{"compound": "reduced-density amorphous InGaZnO₄ (ρ = 5.24 g cm⁻³)", "system": "O atom (of a hydroxyl; neighbours Ga at 1.86 Å (which has 4 O), Zn at 1.92 Å (4 O); H at 0.982 Å; 0.98 Å from the defect) at interstitial H (charge +1; as a hydroxyl; nearest metals Ga at 2.4 Å, Zn at 2.4 Å, In at 3.1 Å, Ga at 3.3 Å and Ga at 3.3 Å)", "method": "r²SCAN with half a core hole", "remark": "such values missed their lab check; a learned potential made the glass", "O K-edge NEXAFS onset shift referenced to the same atom without the defect [eV]": 1.93, "O K-edge NEXAFS centroid shift referenced to the same atom without the defect [eV]": 1.53}
{"compound": "amorphous In-Ga oxide (In:Ga = 2:1)", "system": "O atom (of a hydroxyl; neighbours In at 2.22 Å (which has 5 O), Ga at 2.22 Å (6 O), In at 2.43 Å (6 O); H at 0.971 Å; 0.97 Å from the defect) at interstitial H (charge +1; as a hydroxyl; nearest metals In at 2.6 Å, Ga at 2.6 Å, In at 2.7 Å, In at 2.8 Å and In at 3.5 Å)", "method": "LAK with a full core hole on r²SCAN geometries", "remark": "such values missed their lab check; a learned potential made the glass", "O K-edge NEXAFS onset shift referenced to the same atom without the defect [eV]": 1.71, "O K-edge NEXAFS centroid shift referenced to the same atom without the defect [eV]": 0.62}
{"compound": "a-InGaZnO (In:Ga:Zn = 3:1:2)", "system": "O atom (neighbours Ga at 1.88 Å (which has 5 O), Zn at 2.07 Å (5 O), In at 2.08 Å (5 O), Zn at 2.27 Å (5 O); 3.16 Å from the defect) at an O vacancy (charge +2; the missing O was bonded to 3 In; nearest metals In at 2.5 Å, In at 2.6 Å, In at 3.0 Å, Zn at 3.2 Å and Zn at 3.4 Å)", "method": "r²SCAN with a full core hole", "remark": "such values missed their lab check; a learned potential made the glass", "O K-edge NEXAFS onset shift referenced to the same atom without the defect [eV]": -0.36, "O K-edge NEXAFS centroid shift referenced to the same atom without the defect [eV]": 0.61}
{"compound": "a-InGaO (In:Ga = 1:2)", "system": "O atom (of a hydroxyl; neighbours Ga at 1.90 Å (which has 4 O), Ga at 1.95 Å (5 O); H at 1.002 Å; 1.0 Å from the defect) at interstitial H (charge +1; as a hydroxyl; nearest metals Ga at 2.2 Å, Ga at 2.4 Å, Ga at 2.5 Å, In at 2.9 Å and Ga at 3.3 Å)", "method": "LAK with a full core hole on r²SCAN geometries", "remark": "such values missed their lab check; a learned potential made the glass", "O K-edge NEXAFS onset shift referenced to the same atom without the defect [eV]": 1.47, "O K-edge NEXAFS centroid shift referenced to the same atom without the defect [eV]": 0.71}
{"compound": "a-InZnO (In:Zn = 1:5)", "system": "O atom (of a hydroxyl; neighbours Zn at 2.01 Å (which has 4 O), Zn at 2.10 Å (4 O), In at 2.15 Å (5 O); H at 0.997 Å; 1.0 Å from the defect) at interstitial H (charge +1; as a hydroxyl; nearest metals Zn at 2.4 Å, Zn at 2.4 Å, Zn at 2.5 Å, Zn at 2.6 Å and Zn at 2.7 Å)", "method": "r²SCAN with half a core hole", "remark": "such values missed their lab check; a learned potential made the glass; includes a lasting rearrangement of the glass", "O K-edge NEXAFS onset shift referenced to the same atom without the defect [eV]": 2.13, "O K-edge NEXAFS centroid shift referenced to the same atom without the defect [eV]": 1.78}
{"compound": "a-GaZnO (Ga:Zn = 5:1)", "system": "O atom (of a hydroxyl; neighbours Ga at 1.91 Å (which has 4 O), Ga at 1.94 Å (5 O); H at 0.970 Å; 0.97 Å from the defect) at interstitial H (charge +1; as a hydroxyl; nearest metals Ga at 2.4 Å, Ga at 2.5 Å, Ga at 2.9 Å, Ga at 3.0 Å and Ga at 3.0 Å)", "method": "LAK with a full core hole on r²SCAN geometries", "remark": "such values missed their lab check; a learned potential made the glass", "O K-edge NEXAFS onset shift referenced to the same atom without the defect [eV]": 1.74, "O K-edge NEXAFS centroid shift referenced to the same atom without the defect [eV]": 1.08}
{"compound": "a-InZnO (In:Zn = 2:1)", "system": "O atom (of a hydroxyl; neighbours In at 2.23 Å (which has 5 O), In at 2.25 Å (5 O), In at 2.29 Å (6 O); H at 0.993 Å; 0.99 Å from the defect) at interstitial H (charge +1; as a hydroxyl; nearest metals Zn at 2.3 Å, In at 2.6 Å, In at 2.7 Å, In at 2.8 Å and In at 3.0 Å)", "method": "LAK with a full core hole on r²SCAN geometries", "remark": "such values missed their lab check; a learned potential made the glass", "O K-edge NEXAFS onset shift referenced to the same atom without the defect [eV]": 2.11, "O K-edge NEXAFS centroid shift referenced to the same atom without the defect [eV]": 1.19}